First-principles data

With PBE+D3(BJ), we obtain for CdSnGe2O7 [C2] a harmonic average of the effective mass of holes over crystal directions of 2.569 m_0.

With DFT-LDA, we obtain for a free-standing 2D crystal of MnS2 [#2] (2 layers) a harmonic average of the effective mass of holes over crystal directions of 9.146 m_0.

Calculations on Sb8Te5S7 [#6] with r²SCAN+rVV10 yield a harmonic average of the effective mass of holes over crystal directions of 0.439 m_0.

Calculations on TiSiCO6 [P2] with DFT (PBEsol) (remark: doubtful) yield a harmonic average of the effective mass of holes over crystal directions of 1.947 m_0.

With DFT (PBEsol), we obtain for Cs2AgInClF5 [#107] a harmonic average of the effective mass of holes over crystal directions of 1.429 m_0 and an energy of mixing ΔE_mix (reference states: Cs2AgInCl6 and Cs2AgInF6, both in space group Fm-3m) of 26.04 meV per atom.

Calculations on a free-standing 2D crystal of In2TeSe [#8] (1 layer) with r²SCAN+D3(BJ) yield a harmonic average of the effective mass of holes over crystal directions of 3.486 m_0.

With GLLB-SC, we obtain for a sheet of W2SSe3 [C2/m] (1 layer) a harmonic average of the effective mass of holes over crystal directions of 0.420 m_0.

Calculations on TiGeSi2N4O2 [#1] with PBE+U (remark: doubtful) yield a harmonic average of the effective mass of holes over crystal directions of 1.786 m_0.

With LAK, we obtain for a free-standing 2D crystal of PtZnO2 [#129] (3 layers) (remark: doubtful) a harmonic average of the effective mass of holes over crystal directions of 1.409 m_0.

With r²SCAN+rVV10, we obtain for 2H-WSSe a harmonic average of the effective mass of holes over crystal directions of 0.740 m_0.

Calculations on Bi2SnGeO7 [#74] with rSCAN yield a harmonic average of the effective mass of holes over crystal directions of 1.818 m_0.

Calculations on K2BiSbF12 [#65] with DFT (PBEsol) (remark: doubtful) yield a harmonic average of the effective mass of holes over crystal directions of 6.478 m_0.

With SCAN, we obtain for YAl3P2N2 [Cm] a harmonic average of the effective mass of holes over crystal directions of 0.535 m_0.

Calculations on a free-standing 2D crystal of H4MgCdO4 [#12] (2 layers) with r²SCAN+D3(BJ) yield a harmonic average of the effective mass of holes over crystal directions of 1.121 m_0.

Calculations on GaAl5Sb4As2 [#6] with DFT (PBE) yield a harmonic average of the effective mass of holes over crystal directions of 0.154 m_0 and an energy of mixing ΔE_mix (reference states: GaAl5As6 and GaAl5Sb6, both in space group Pmm2) of 16.46 meV per atom.

With DFT (PBEsol), we obtain for YNbO4 [P2/c] a harmonic average of the effective mass of holes over crystal directions of 1.732 m_0.

With rev-vdW-DF2, we obtain for a free-standing 2D crystal of BN [#42] (3 layers) a harmonic average of the effective mass of holes over crystal directions of 0.695 m_0.

With rev-vdW-DF2, we obtain for a free-standing 2D crystal of Sb2OS2 [#12] (2 layers) (remark: doubtful) a harmonic average of the effective mass of holes over crystal directions of 1.209 m_0.

With DFT-LDA, we obtain for Sn2SiGeO8 [#71] a harmonic average of the effective mass of holes over crystal directions of 1.334 m_0, a shear modulus (VRH average) of 124.4 GPa, a Young's modulus (Voigt–Reuss–Hill average) of 316.5 GPa and a largest normal-mode wavenumber at the simulation cell's Brillouin-zone center of 819.6 cm-1.

Calculations on Hf2ZrS2Se4 [#8] with optB88-vdW yield a harmonic average of the effective mass of holes over crystal directions of 0.346 m_0.

Calculations on a free-standing 2D crystal of WMoS2Se2 [#8] (1 layer) with LDA (VWN) yield a harmonic average of the effective mass of holes over crystal directions of 0.509 m_0.

Calculations on BiTeCl [#186] with DFT-LDA yield a harmonic average of the effective mass of holes over crystal directions of 0.587 m_0.

With r2SCAN meta-GGA, we obtain for GaAl4Sb5 [R3m] a harmonic average of the effective mass of holes over crystal directions of 0.165 m_0.

Calculations on GaAl2P2As [#8] with PBE+D3(BJ) yield a harmonic average of the effective mass of holes over crystal directions of 0.264 m_0.